Ca2CdPBi (space group Cmc21) was studied in SOGGA (remark: doubtful: the gap is so narrow that the bands may be crossed or inverted), where its calculated smallest direct gap equals 0.181 eV.
Within HSE06, ordered Al0.8Ga0.2As (space group I-4) is found to have a calculated smallest direct gap of 2.572 eV.
Within HSE06@PBE, ordered Ga0.5Al0.5N (space group Cm) (+1.5% biaxial strain parallel to (100)) is found to have a calculated smallest direct gap of 3.992 eV.
CH4N2Se (space group P4/nmm) (at 0.5 GPa) was studied in SOGGA11, where its calculated smallest direct gap equals 4.210 eV.
AgLi2PSe4 (space group I-42m) was studied in SCAN0, where its calculated smallest direct gap equals 3.744 eV.
Within GW (G0W0@r2SCAN), MgZnCo4S8 (space group F-43m) is found to have a calculated smallest direct gap of 1.558 eV.
C18H10F3NO6S4 (space group P-1) was studied in PBE0, where its calculated smallest direct gap equals 2.489 eV.
y-Y2Si2O7 was studied in r2SCANh, where its calculated smallest direct gap equals 6.956 eV.
Within HSE06, CsSrCO3F (space group P-6m2) (-3% biaxial strain parallel to (11-20)) is found to have a calculated smallest direct gap of 6.122 eV, an energy relative to the unstrained cell of 10.02 meV/atom and a mean in-plane stress, positive in tension of -2.937 GPa.
Al7PAs2Sb4 (space group R3m) was studied in r2SCAN+D4, where its calculated smallest direct gap equals 0.781 eV.
LuInCl2Br4 (space group C2) (on the lattice of YLuCl2Br4) was studied in MGGAC, where its calculated smallest direct gap equals 3.940 eV.
Within HSE06, Ca4Cd2As2BiSb (space group Cm) is found to have a calculated smallest direct gap of 1.110 eV.
Zn2As2O7 (space group P-1) was studied in PBEsol, where its calculated smallest direct gap equals 2.128 eV.
Within PBEsol, Rb2TeCl4Br2 (space group I4/mmm) (uniaxial strain ∥ [110]: -0.8%) is found to have a calculated smallest direct gap of 2.452 eV.
Within GW (G0W0@r2SCAN), Pb3SrTa2Se9 (space group P-3m1) is found to have a calculated smallest direct gap of 0.766 eV.
Within evGW0@PBEsol, La2Sb2O4I3Br (space group I4mm) is found to have a calculated smallest direct gap of 2.913 eV.
Within vdW-DF3-opt2, Pb3Zn3S2Se4 (space group Cm) is found to have a calculated smallest direct gap of 1.125 eV.
Within HSE06, InAl4P4As (space group I-4) (in the unit cell of GaAl4P4As) is found to have a calculated smallest direct gap of 2.748 eV.
Na2TlPS4 (space group I-42m) was studied in DSH, where its calculated smallest direct gap equals 4.513 eV.
BaGeAs2O8 (space group C2/m) (+0.8% biaxial strain parallel to (001)) was studied in HSE12, where its calculated smallest direct gap equals 5.564 eV and its median energy of the optical transitions equals 12.82 eV.
In4SiO8 (space group C2/m) was studied in mBJ, where its calculated smallest direct gap equals 3.241 eV.
GaBP2 (space group R3m) (in the unit cell of GaBAs2) was studied in HSE06, where its calculated smallest direct gap equals 1.576 eV.
C4H5NO4S (space group P-1) was studied in DD-RSH-CAM, where its calculated smallest direct gap equals 6.895 eV.
HgSiS (space group P3m1) was studied in HSE06, where its calculated smallest direct gap equals 1.341 eV.